{"formula": "wurtzite AlN", "sg": "P63mc, No. 186", "case": "beryllium on the aluminum site (Be_{Al}), charge -1, no free-carrier scattering, 1e20 defects/cm³, averaged over directions", "xc": "PBEsol (partly with r2SCAN force constants) + T-matrix and Boltzmann transport", "remark": "the same calculation in r2SCAN missed its lab check on dopants that give free carriers; the defect's scattering is probably a little low", "lattice thermal conductivity at 300 K with defect scattering from force-constant changes only [W m⁻¹ K⁻¹]": 238}
{"formula": "substitutional Si on the Al site at the Σ3 (111)[1-10] symmetric tilt grain boundary of CsCl-type NiAl", "case": "one solute atom per 0.57 nm²", "xc": "r2SCAN meta-GGA", "remark": "not checked against measurements", "solute segregation energy to the energetically preferred site from a substitutional site in bulk NiAl (negative if bound) [eV]": -0.17}
{"formula": "gas-phase reaction Cu(nacnac)(PH3) → Cu(nacnac) + PH3", "case": "nacnac: N,N'-dimethyl-2,4-pentanediiminato", "xc": "r2SCAN-D4//PBE0-D3(BJ)", "remark": "this method missed its lab check", "bond strength as the dissociation enthalpy at T = 298 K [kJ mol⁻¹]": 129.1}
{"formula": "native oxide of tungsten, modeled as amorphous WO3 with 4.1 OH per nm²", "case": "reaction pyridine → C5H4N* + H* (by C-H scission), 1.46 nm² cell, gas at 10 Pa", "xc": "transition-state theory on ωB97M-V//r2SCAN+rVV10", "remark": "r2SCAN+rVV10 missed its lab check on sticking probabilities; a lower path may exist; one patch of a glass that a learned potential made; the product can fall back, so it assumes a further step that takes 1 s; with estimated vibrations", "log10 of the site-normalised net rate (s⁻¹) at 150 °C, parallel reactions not considered": -22.1, "log10 of the site-normalised net rate (s⁻¹) at 250 °C, parallel reactions not considered": -17.9, "log10 of the site-normalised net rate (s⁻¹) at 350 °C, parallel reactions not considered": -16.6, "log10 of the site-normalised net rate (s⁻¹) at 450 °C, parallel reactions not considered": -16.0}
{"formula": "aqueous scission of the tantalum–oxygen bond in TaO(OH)2-OTaO(OH)2 (a molecular model for Ta2O5) by HF in the presence of H3O⁺", "case": "3 further explicit waters, etchant at 1 mol/L, its parts already together, a path on which the metal first binds the new group", "xc": "r2SCAN-D4/SMD//B3LYP-D4", "remark": "this method missed its lab check; includes the metal's uptake of water; the metal may hold too few waters; forms with a further bridge, which can be much lower, were left out", "G(reactant complex) − G(separated reactants) at 25 °C [kJ mol⁻¹]": -88.3, "G(TS1) − G(separated reactants) for Ta–F formation at 25 °C [kJ mol⁻¹]": -73.5, "G(first intermediate) − G(separated reactants) at 25 °C (intermediate with the bond intact and a new non-water group on the metal) [kJ mol⁻¹]": -149.5, "Gibbs free energy of TS2 (2 H transfers) relative to the separated reactants at 25 °C [kJ mol⁻¹]": -108.3, "Gibbs energy of the 2nd intermediate with respect to the infinitely separated reactants at 25 °C (bond retained, new group other than water coordinated to the metal) [kJ mol⁻¹]": -117.5, "Gibbs free energy of TS3 (Ta-O bond cleavage) relative to the separated reactants at 25 °C [kJ mol⁻¹]": -82.6}
{"formula": "amorphous ternary oxide containing indium and zinc in a mole ratio of 1 to 3", "case": "O atom (bonded to 3 In and 1 Zn at 2.07 to 2.39 Å), defect-free, quenched sample 1", "xc": "LAK on r2SCAN geometries", "remark": "such values missed their lab check; a learned potential made the glass", "¹⁷O NMR quadrupolar coupling parameter C_Q [MHz]": -3.99}
{"formula": "amorphous In-Ga-Zn oxide (In:Ga:Zn = 2:1:1)", "xc": "r2SCAN meta-GGA", "remark": "a learned potential made the glass; sensitive to soft modes", "ionic part of the static dielectric constant": 10.0}
{"formula": "clean a-InGaZnO4 slab", "case": "surface Zn atom (bonded to 3 O, and to O of the adsorbate; 1.5 Å below the adsorbate-free surface's top heavy atom) beside reacted H2O2 (split into HO2 (on Zn) and H (on O)), coverage 0.86 per nm²", "xc": "r2SCAN ΔSCF on r2SCAN+rVV10 geometries", "remark": "its lab check passed, but had no case like this; one small patch, and a learned potential made the glass; its calibration, in a metal, may not carry over; other products may be lower", "zinc 2p3/2 ionisation energy referred to the adsorbate-free surface's vacuum level after calibration against a single measured line [eV]": 1027.26}
{"formula": "an extra Rh atom in amorphous Ru50Ta50", "case": "relaxed from the largest voids, mean over sites", "xc": "RPBE on r2SCAN geometries", "remark": "not checked against measurements; a learned potential made the glass; other atoms move most in some hops", "solution energy at the saddle point of the lowest-barrier hop, relative to bulk Rh [eV]": 0.77}
{"formula": "amorphous Al2O3 with 7.2 OH/nm²", "case": "reaction O-H* + Hf(MeCp)2Me(OMe) → O-Hf(MeCp)2Me* + MeOH (Hf(MeCp)2Me(OMe) = methoxo(methyl)bis(methylcyclopentadienyl)hafnium), 2.22 nm² cell", "xc": "r2SCAN+rVV10", "remark": "not checked against measurements; one patch of a glass that a learned potential made; the slab has a lower form", "reaction energy from the separated reactants to the adsorbed products [eV]": -1.43, "E(separated products) − E(separated reactants) [eV]": -0.82, "product desorption energy [eV]": 0.61}
{"formula": "low-density amorphous SiO2 network", "case": "one Cl2 molecule, at one cell's lowest site, centred 3.52 Å from the nearest atom of the undisturbed glass, closest contact Cl to O 2.91 Å", "xc": "r2SCAN on r2SCAN+rVV10 geometries", "remark": "not checked against measurements; the glass is a bond-switching model", "binding energy of the dissolved species in the host (free gas as zero, negative if bound) [eV]": -0.22}
{"formula": "clean Si(001)-(2×1) surface, ε_xx = ε_yy = −1.5%", "case": "reaction SiH2Cl2(g) → SiHCl2* + H* (dissociative adsorption) at the two atoms of one dimer (bare Si and bare Si), 2.29 nm² cell", "xc": "transition-state theory on r2SCAN+rVV10", "remark": "this method missed its lab check on barriers", "log10 of the gas-surface reaction rate in s⁻¹ per free site at a reactant gas pressure of 1 Torr and 400 °C": 2.4, "log10 of the gas-surface reaction rate in s⁻¹ per free site at a reactant gas pressure of 1 Torr and 600 °C": 2.2, "log10 of the gas-surface reaction rate in s⁻¹ per free site at a reactant gas pressure of 1 Torr and 800 °C": 2.1, "log10 of the gas-surface reaction rate in s⁻¹ per free site at a reactant gas pressure of 1 Torr and 1000 °C": 2.1, "log10 of the rate constant in s⁻¹ from the adsorbed state at 400 °C": 10.1, "log10 of the rate constant in s⁻¹ from the adsorbed state at 600 °C": 10.5}
{"formula": "antipolar orthorhombic (Pbca) HfO2 with Ga on 12.5% of the cation sites and Ta on 12.5% of the cation sites", "case": "stress-free, one quasi-random Hf24Ga4Ta4O64 cell", "xc": "r2SCAN+rVV10", "cell volume normalized per cation site [Å3]": 32.01}
{"formula": "the aqueous oxidation of the Si-H bond of SiH(SiH3)2-H (a cluster model of silicon) by Br2", "case": "3 further explicit waters, etchant at 1 mol/L, one-step oxidation", "xc": "ωB97M-V/SMD//B3LYP-D4", "remark": "this method missed its lab check", "electronic energy of the pre-reaction complex with respect to the separated reactants [kJ mol⁻¹]": -23.9, "E_el(product complex) − E_el(separated reactants) [kJ mol⁻¹]": -293.1}
{"formula": "amorphous Si3N4 with 4.3 NH2 and 4.3 NH per nm²", "case": "reaction Mo(C6H6)2 → Mo(C6H6)* + C6H6 at a full inhibitor layer of acetylacetone (enol) (bound by Hacac + NH2* → C5H7O2* + NH3; 3.4 per nm²), less one molecule per cell,, 1.16 nm² cell", "xc": "optB88-vdW//r2SCAN+rVV10", "remark": "not checked against measurements; a structure isn't fully relaxed; its edge-sharing tetrahedra may be unusually reactive; one patch of a glass that a learned potential made; the slab has a lower form", "reaction energy from the separated reactants to the adsorbed products [eV]": 1.10}
{"formula": "gas-phase reaction B(iPr)Cl2 → BHCl2 + propene", "xc": "transition-state theory on CCSD(T)//PBE0-D3(BJ)", "remark": "not checked against measurements", "base-10 logarithm of the high-pressure limiting rate constant (in s⁻¹) at 200 °C": -7.3, "base-10 logarithm of the high-pressure limiting rate constant (in s⁻¹) at 300 °C": -3.8, "base-10 logarithm of the high-pressure limiting rate constant (in s⁻¹) at 400 °C": -1.4}